Computed values

Within ωB97X-D3(BJ), the gas-phase conversion of the N,N'-dimethylacetamidinate complex Rh(Me-amd)(CO)2 to RhH(Me-amd)(OH)(CO)2 by oxidative addition of H2O (Me-amd: N,N'-dimethylacetamidinate) (remark: a species has a lower, rearranged form) is found to have a distance in the product between the formerly bonded O and H atoms of 2.57 Å, a product Mayer bond order for the broken oxygen–hydrogen bond of 0.00, a length of the newly formed Rh–O bond in the product of 2.00 Å, a MBO of the newly formed Rh–O bond in the product of 0.83, a length of the newly formed Rh–H bond in the product of 1.56 Å and a MBO of the newly formed Rh–H bond in the product of 0.87. the gas-phase oxidative addition Ru(cod)(CO)2 + CH3OH → RuH(CH3O)(cod)(CO)2 (cod: 1,5-cyclooctadiene) was studied in ωB97X-D3(BJ), where its distance in the product between the formerly bonded O and H atoms equals 2.58 Å, its product Mayer bond order for the broken oxygen–hydrogen bond equals 0.00, its length of the newly formed Ru–O bond in the product equals 2.09 Å, its MBO of the newly formed Ru–O bond in the product equals 0.62, its length of the newly formed Ru–H bond in the product equals 1.58 Å and its MBO of the newly formed Ru–H bond in the product equals 0.89. Within ωB97X-D3(BJ), the abstraction reaction Nb(CH3)3Cl2 + OH → Nb(CH2)(CH3)2Cl2 + H2O in the gas phase is found to have an O-H distance (new bond, second product) of 0.96 Å, an O–H Mayer bond order in the second product (new bond) of 1.00 and a net charge on O in the second product from Hirshfeld population analysis of -0.33 e.